Calculated properties

TaSi2 (P6222), Fe migration by the vacancy mechanism, on Ta's site, paired with a vacancy of Ta
functional: PBEsol on r²SCAN geometries
magnetic moment of the iron atom in the minimum-energy configuration: 0 Bohr magnetons

α-cristobalite SiO₂(101) slab bearing 4.9 single silanols (≡Si-OH) per square nanometer of surface, band of the O-H stretch of weakly hydrogen-bonded OH bonded to Si (the higher in wavenumber of 2 such; one mode per cell) at the reacting site after the step O-H* + RuCpEt(CO)2 → O-Ru(C5H5)(CO)2* + C2H6, 1.6 nm² surface cell
functional: r²SCAN+rVV10
remark: such values missed their lab check in r2SCAN+rVV10; the product may have lower forms; rough for a hydrogen-bonded group
anharmonic vibrational frequency in the Morse approximation: 3636 cm^-1

amorphous In-Ga-Zn oxide (In:Ga:Zn = 1:4:1), O atom (bonded to 3 Ga; 1.65 Å from the defect) at an O vacancy (charge +2; the missing O was bonded to 2 Ga and 1 Zn; nearest metals Ga at 1.6 Å, Ga at 2.4 Å, Zn at 2.7 Å, Ga at 3.0 Å and Ga at 3.5 Å)
functional: DFT-r2SCAN
remark: not checked against measurements; a learned potential made the glass; includes a lasting rearrangement of the glass; without the cell's charged background, about 0.2 eV higher per unit of positive charge; with the core hole its sign may differ
initial-state oxygen 1s core-electron binding energy minus its mean value in the film without defects: 0.35 eV
initial-state ΔBE(O 1s) vs. the same atom without the defect: 0.53 eV

gas-phase abstraction Cu(P(CH3)3)(acac) + O → Cu(P(CH2)(CH3)2)(acac) + OH, acac: acetylacetonate
functional: transition-state theory with Eckart tunneling on ωB97M-V//ωB97X-D3(BJ)
remark: not checked against measurements; in ωB97M-V at 300 °C it's limited by collisions, so only an upper bound; overstated, as the saddle lies below the reactants; the pair may be trapped as a complex
log₁₀ reaction probability per collision (100 °C, high-pressure limit): 0.0
log₁₀ reaction probability per collision (200 °C, high-pressure limit): 0.0
log₁₀ reaction probability per collision (300 °C, high-pressure limit): 0.0
log₁₀ reaction probability per collision (400 °C, high-pressure limit): 0.0

amorphous In-Ga-Zn oxide (In:Ga:Zn = 3:2:1), O atom (bonded to 2 In, 1 Ga and 1 Zn; 3.57 Å from the defect) at an O vacancy with two H 2.1 and 4.1 Å away (charge +2; as one H on metal and a hydroxyl; the missing O was bonded to 1 In and 2 Ga; the metals nearest to the vacant site are Ga at 2.4 Å, In at 2.5 Å, Ga at 2.6 Å, In at 3.2 Å and In at 3.3 Å)
functional: DFT-r2SCAN
remark: such values missed their lab check; a learned potential made the glass
¹⁷O quadrupole coupling constant (C_Q): 1.27 MHz
asymmetry parameter of the nuclear quadrupole interaction: 0.60

an extra Li atom in amorphous Cu50Zr50, relaxed from the largest voids, mean over sites
functional: DFT-r2SCAN
remark: a learned potential made the glass
atoms-in-molecules (AIM) charge on Li in its relaxed site: 0.80 e
Bader volume of Li at rest: 3.0 Å³
on-site magnetic moment of lithium in its relaxed configuration: 0 Bohr magnetons
minimum interatomic distance to Li at its resting site: 2.33 angstrom

isolated Al adatom on Ti(0001) under 3% biaxial compressive strain
functional: DFT-PBEsol
remark: probably depends on the cell's size; the program warned about an electronic state; the clean slab's structure differs between functionals
shortest distance to an Ti atom at the transition state of the lowest-barrier hop: 2.60 angstrom
height above the topmost atom of the clean surface at the saddle point of the lowest-barrier hop: 1.63 angstrom
magnitude of the adatom's Hirshfeld spin moment at the transition state of the lowest-barrier hop: 0.00 Bohr magnetons

Cl on O's site in amorphous In-Ga-Zn oxide (In:Ga:Zn = 1:1:2), at an O site originally bonded to Zn at 1.94 Å, Zn at 2.00 Å, In at 2.12 Å, Ga at 2.14 Å
functional: DFT-r2SCAN
remark: a learned potential made the glass; not checked against measurements; one site in one model; includes a lasting rearrangement of the glass
Fermi level, counted upwards from the conduction band minimum, at which the ion takes two electrons and parts into a neutral O vacancy and a distant ion (charge +1): 0.53 eV

initially bare amorphous InGaZnO4, then modified (O replaced by 2 Cl: 0.9 per nm²), recoil ejection of ZnCl from the surface, kick along the outward normal to the group ZnCl as a whole with ligands that it shared with its neighbours, which has 2 Zn-O, 1 Zn-Cl and 1 Cl-Zn bonds to the surface and whose Zn lies 1.37 Å below the highest atom, 1.16 nm² cell at 0 K, one trajectory after a recoil of 12.04 eV
functional: r²SCAN molecular dynamics
remark: a learned potential made the glass
restoring force on the ZnCl group at t = 92.63 fs: 2.33 eV/Å
restoring force on the ZnCl group at t = 113.88 fs: 1.93 eV/Å
restoring force on the ZnCl group at t = 138.23 fs: 1.06 eV/Å
restoring force on the ZnCl group at t = 167.68 fs: 0.25 eV/Å

oxygen vacancy (V_O) in the vicinity of the GeO₂/Ge(111) interface, 2.3 Å into the amorphous GeO₂ from interface 1, site bonded to 2 Ge, E_F at the VBM of Ge, vs. O₂ molecules
functional: HISS
remark: one site in one model; not checked against measurements
E^f (q = +2): 4.63 eV
E^f (q = +1): 4.19 eV
E^f (q = 0): 3.32 eV

bare monoclinic ZrO2(-111), C atom (bonded to 3 H and Al, and to Zr of the surface) of intact adsorbed AlMe2Cl, coverage 0.75 per nm²
functional: r²SCAN on r²SCAN+rVV10 geometries
ground-state q_Bader(C): -0.76 e
q_Bader(C) with the core hole (hole charge included): -1.37 e
increase in the adsorbate's Bader electron population with the core hole (an overestimate of the charge transfer): 0.15

5-layer stack of H-MoTe2 in AbA BcB CaC AbA CaC stacking, site order: bottom to top, uppercase = anion
functional: DFT (LDA)
remark: not checked against measurements
lattice constant (fixed at the monolayer value): 3.465 angstrom
electrostatic potential of the top vacuum region relative to the bottom one: -138.7 mV
out-of-plane 2D polarization (positive upward): -1.228 pC/m

Hf dissolved interstitially in amorphous silicon nitride SiN:H with 20% H, q = +1, E_F = E_g/2 above the VBM, average of the lowest-energy sites of all cells
functional: r²SCAN+rVV10 on r²SCAN geometries
remark: not checked against measurements; the glass is a bond-switching model; charge or spin leaves the guest in some cells; the glass settled further in some cells
insertion energy relative to bulk Hf: 0.52 eV
formation energy with μ_Hf set to the energy of an isolated Hf atom: -6.16 eV

cubic diamond (carbon), magnesium-boron pair (MgC–BC), charge 0, spin 1/2, about Cs symmetry, nucleus: C with 4 C at 1.53 to 1.55 Å, 2.34 Å from the atom with the most spin, mean of 2 alike
functional: r²SCAN on HSE06 geometries
remark: in a test radical the isotropic part was over 25% off the all-electron value
isotropic ¹³C hyperfine coupling constant: 29.4 MHz
dipolar ¹³C hyperfine coupling constant T (A∥ = a_iso + 2T): 5.32 MHz

zircon-type hafnium silicate, lanthanum-lanthanum pair (LaHf–LaHf), charge 0, spin 1, about C1 symmetry, nucleus: O with 1 Si at 1.65 Å and 2 Hf at 2.17 to 2.29 Å, 2.26 Å from the atom with the most spin
functional: PBEsol on HSE06 geometries
remark: the defect's images may have set the spin's place
¹⁷O hyperfine coupling (A_xx + A_yy + A_zz)/3: -15.9 MHz
anisotropic ¹⁷O hyperfine coupling constant b (A∥ = a + 2b): -23.1 MHz
¹⁷O quadrupole coupling constant: 3.28 MHz
N↑ − N↓ in the atom's Voronoi cell: 0.289 electrons

tetragonal (P42/nmc) Hf0.5Zr0.5O2 with Mg on 6.25% of the cation sites and Nb on 12.5% of the cation sites, stress-free, one quasi-random Hf13Zr13Nb4Mg2O64 cell
functional: DFT-PBEsol
remark: the same calculation in r2SCAN+rVV10 missed its lab check; the tetragonal cell is distorted, and is tetragonal only on average
ΔE vs. Pca2_1: 34.5 meV per formula unit